{"compound": "Sn3S2Se4", "space_group": "P3m1", "system": "+1% uniaxial strain along [0001], other dimensions held", "method": "r2SCAN+D3(BJ)", "nearest-neighbor distance averaged over all atoms [angstrom]": 2.656, "d_min(Sn–first shell) [angstrom]": 2.608, "longest Sn bond length in the first coordination shell [angstrom]": 2.699}
{"compound": "Sn2Cu", "space_group": "Fm-3m", "system": "in the PdSn2 lattice", "method": "r²SCAN", "nearest-neighbor distance averaged over all atoms [angstrom]": 2.806, "average nearest-neighbor distance at the 8-coordinate Cu site [angstrom]": 2.806}
{"compound": "Fe5SiAs", "space_group": "P4/mmm", "system": "(001) in-plane biaxial strain of -3%, no out-of-plane cell relaxation", "method": "PBEsol", "nearest-neighbor distance averaged over all atoms [angstrom]": 2.334, "d_min(Si–first shell) [angstrom]": 2.389, "longest Si bond length in the first coordination shell [angstrom]": 2.540}
{"compound": "iridium diarsenide", "space_group": "P21/c", "system": "in the CoAs2 lattice", "method": "r²SCAN", "nearest-neighbor distance averaged over all atoms [angstrom]": 2.337, "average nearest-neighbor distance at the 6-coordinate Ir site [angstrom]": 2.375}
{"compound": "Ti3La", "space_group": "Cmmm", "system": "in the LaSc3 lattice", "method": "PBEsol", "nearest-neighbor distance averaged over all atoms [angstrom]": 3.287, "average nearest-neighbor distance at the 12-coordinate Ti site [angstrom]": 3.308}
{"compound": "RhAlMo2", "space_group": "Cmmm", "system": "in the Mo2IrRh lattice", "method": "r²SCAN", "nearest-neighbor distance averaged over all atoms [angstrom]": 2.739, "average nearest-neighbor distance at the 12-coordinate Al site [angstrom]": 2.745}
{"compound": "Al3BP4", "space_group": "P-4m2", "system": "in the Ga3BP4 lattice", "method": "r²SCAN", "nearest-neighbor distance averaged over all atoms [angstrom]": 2.242, "average nearest-neighbor distance at the 4-coordinate Al site [angstrom]": 2.321}
{"compound": "chalcopyrite cadmium tin arsenide", "system": "(100) in-plane biaxial strain of -1.5%, no out-of-plane cell relaxation", "method": "r²SCAN", "nearest-neighbor distance averaged over all atoms [angstrom]": 2.608, "d_min(As–first shell) [angstrom]": 2.600, "longest As bond length in the first coordination shell [angstrom]": 2.630}
{"compound": "SiGeO4", "space_group": "Cc", "system": "+1.6% biaxial strain in the (001) plane", "method": "r²SCAN", "remark": "doubtful: two programs disagree under PBEsol", "nearest-neighbor distance averaged over all atoms [angstrom]": 1.639, "longest Si bond length in the first coordination shell [angstrom]": 1.623}
{"compound": "SnInMg2Sr", "space_group": "I4mm", "system": "+1.8% shear, axes [110] and [001]", "method": "r²SCAN", "nearest-neighbor distance averaged over all atoms [angstrom]": 3.013, "d_min(Mg–first shell) [angstrom]": 2.908, "longest Mg bond length in the first coordination shell [angstrom]": 2.937}
{"compound": "LuYLi6P4", "space_group": "C2/m", "system": "in the Li6YLuAs4 lattice", "method": "r²SCAN", "nearest-neighbor distance averaged over all atoms [angstrom]": 2.598, "average nearest-neighbor distance at the 10-coordinate P site [angstrom]": 2.800}
{"compound": "CuVSe2", "space_group": "P63mc", "system": "in the NbCuSe2 lattice", "method": "r²SCAN", "nearest-neighbor distance averaged over all atoms [angstrom]": 2.450, "average nearest-neighbor distance at the 7-coordinate V site [angstrom]": 2.634}
{"compound": "SnPdBaSi2", "space_group": "I4mm", "system": "+1.5% shear, axes [001] and [110]", "method": "r²SCAN", "nearest-neighbor distance averaged over all atoms [angstrom]": 2.731, "d_min(Sn–first shell) [angstrom]": 2.776, "longest Sn bond length in the first coordination shell [angstrom]": 2.804}
{"compound": "HgMn2Mg3Se6", "space_group": "P3m1", "system": "in the Mg3Mn2HgS6 lattice", "method": "HSE06", "nearest-neighbor distance averaged over all atoms [angstrom]": 2.465, "average nearest-neighbor distance at the 4-coordinate Se site [angstrom]": 2.473}
{"compound": "Al2AuPt2Ru", "space_group": "P-4m2", "system": "in the RuPt2CuAl2 lattice", "method": "r²SCAN", "nearest-neighbor distance averaged over all atoms [angstrom]": 2.502, "average nearest-neighbor distance at the 4-coordinate Au site [angstrom]": 2.626}
{"compound": "GaMnGe", "space_group": "P4/nmm", "system": "+2.25% shear, axes [110] and [001]", "method": "r²SCAN", "nearest-neighbor distance averaged over all atoms [angstrom]": 2.522, "d_min(Mn–first shell) [angstrom]": 2.594, "longest Mn bond length in the first coordination shell [angstrom]": 2.840}
{"compound": "RbBrF2", "space_group": "P63/mmc", "system": "+0.75% shear, axes [0001] and [1-100]", "method": "r²SCAN", "nearest-neighbor distance averaged over all atoms [angstrom]": 2.190, "d_min(Br–first shell) [angstrom]": 1.977, "longest Br bond length in the first coordination shell [angstrom]": 1.977}
{"compound": "AuAgBa2O4", "space_group": "C2/m", "system": "+1.12% shear, axes [100] and [001]", "method": "HSE06", "nearest-neighbor distance averaged over all atoms [angstrom]": 2.179, "d_min(Ba–first shell) [angstrom]": 2.700, "longest Ba bond length in the first coordination shell [angstrom]": 2.754}
{"compound": "ordered In0.5Ga0.5", "space_group": "P4/mmm", "system": "in the InSn lattice", "method": "r²SCAN", "nearest-neighbor distance averaged over all atoms [angstrom]": 3.193, "average nearest-neighbor distance at the 12-coordinate Ga site [angstrom]": 3.388}
{"compound": "SnPbTeSe", "space_group": "P21/m", "system": "+2.4% shear, axes [100] and [010]", "method": "r²SCAN", "nearest-neighbor distance averaged over all atoms [angstrom]": 3.046, "d_min(Pb–first shell) [angstrom]": 3.119, "longest Pb bond length in the first coordination shell [angstrom]": 3.255}
{"compound": "cobalt sulfarsenide", "space_group": "Pmn21", "system": "+2.4% shear, axes [010] and [001]", "method": "r²SCAN", "nearest-neighbor distance averaged over all atoms [angstrom]": 2.266, "d_min(S–first shell) [angstrom]": 2.228, "longest S bond length in the first coordination shell [angstrom]": 2.340}
{"compound": "Ga3Co2Mn", "space_group": "P4/mmm", "system": "(110) in-plane biaxial strain of -3.6%, no out-of-plane cell relaxation", "method": "r²SCAN", "nearest-neighbor distance averaged over all atoms [angstrom]": 2.416, "d_min(Mn–first shell) [angstrom]": 2.538, "longest Mn bond length in the first coordination shell [angstrom]": 2.739}
{"compound": "YLaInSn", "space_group": "F-43m", "system": "on the lattice of CaLaInSn", "method": "r²SCAN", "nearest-neighbor distance averaged over all atoms [angstrom]": 3.382, "average nearest-neighbor distance at the 8-coordinate Y site [angstrom]": 3.382}
{"compound": "magnesium oxide", "system": "ε = +1.6% along [110], all other strain components zero", "method": "r²SCAN", "nearest-neighbor distance averaged over all atoms [angstrom]": 2.102, "d_min(O–first shell) [angstrom]": 2.102, "longest O bond length in the first coordination shell [angstrom]": 2.119}